{"compound": "MgBaSO", "space_group": "Cmcm, no. 63", "method": "EV93", "electron band mass [mₑ]": 0.53}
{"compound": "AuYO2", "space_group": "R-3m, no. 166", "method": "SCAN+rVV10", "electron band mass [mₑ]": 0.37}
{"compound": "AuCs4RbP2", "space_group": "R-3m, no. 166", "method": "r2SCAN", "electron band mass [mₑ]": 0.51}
{"compound": "VNb3S10", "space_group": "Pm, no. 6", "method": "rVV10", "remark": "doubtful: the gap is so narrow that the bands may be inverted", "electron band mass [mₑ]": 0.40}
{"compound": "TiCdNa2O4", "space_group": "I-4, no. 82", "method": "r2SCAN", "electron band mass [mₑ]": 0.65}
{"compound": "Cd6S5Se", "space_group": "Pmm2, no. 25", "method": "TASK", "electron band mass [mₑ]": 0.20}
{"compound": "HgSb2S4", "space_group": "C2/m, no. 12", "method": "r2SCAN", "electron band mass [mₑ]": 0.40}
{"compound": "AgCa2LiBr6", "space_group": "R3, no. 146", "method": "r²SCAN+D4", "electron band mass [mₑ]": 0.41}
{"compound": "RbNaCdSnS4", "space_group": "I-4", "method": "MS0", "electron band mass [mₑ]": 0.33}
{"compound": "CdAl4P4Se", "space_group": "R3m", "method": "mBEEF", "electron band mass [mₑ]": 0.37}
{"compound": "Ca2KRbAs2", "space_group": "P4mm, no. 99", "method": "WC", "electron band mass [mₑ]": 0.23}
{"compound": "Cs2SeF2Cl4", "space_group": "I4/mmm, no. 139", "method": "r²SCAN+SOC", "electron band mass [mₑ]": 0.93}